First-principles data

orthorhombic Ga2CuAu4 [No. 55], neutral gallium on the copper site, 28-atom cell, from the pure elements by DFT-PBEsol => formation energy -0.13 eV
monoclinic ordered Zr0.25Ti0.75Si0.875Ge0.125 [No. 8], neutral zirconium on the titanium site (site 5 of 5), 32-atom cell, from the pure elements by MACE-MPA-0 (machine-learned potential) => formation energy -0.41 eV
monoclinic Zn5Mg2O7 [No. 8], neutral missing oxygen atom (site 5 of 7), 28-atom cell, from the pure elements by DFT-HSE06 => formation energy 4.04 eV
tetragonal Ti5CN4 [No. 139], neutral missing titanium atom (next to 4 C and 2 N), 50-atom cell, from the pure elements by DFT-HSE06 (remark: doubtful: it includes the strain energy of another functional's geometry) => formation energy 5.80 eV